Co6O7(OH)5 in P1 by r2SCAN+U -> formation energy -1.14 eV per atom